First-principles data

r²SCAN predicts that LiThNTe (R-3m, rhombohedral) has a formation energy of -1.66 eV per atom.
r²SCAN+SOC predicts that Mo$_{3}$TiC$_{2}$Ge$_{2}$ (P3m1, trigonal) has a formation energy of -0.33 eV per atom.